Simulation summary

PBEsol run on TaNb2MoW12 (#69) finished: density of states within about 0.4 eV of the Fermi level = 0.433 states/eV per atom, shear modulus (Hill average) = 131.9 GPa, Young's modulus (Hill average) = 344.4 GPa, highest zone-centre vibration of the computed cell = 273.8 cm⁻¹, energy of mixing from NbMoW6 and TaNbW6 in the Pmmm structure = -0.648 meV/atom, Poisson's ratio (Hill average) = 0.305
PBEsol+SOC run on Fe6BSiGe (#174) finished: density of states within about 0.4 eV of the Fermi level = 0.691 states/eV per atom, largest spin moment on one atom = 2.196 μB, largest orbital moment on one atom, in size = 0.051 μB
r2SCAN run on Ti2Nb3CN4 (#187), neutral v_N (next to 3 Nb and 3 Ti), 40-atom supercell finished: density of states within about 0.4 eV of the Fermi level = 0.419 states/eV per atom
HSE06 run on Pt7Cu (#225), Cd_Cu, 1-in-4 replacement finished: density of states within about 0.4 eV of the Fermi level = 0.851 states/eV per atom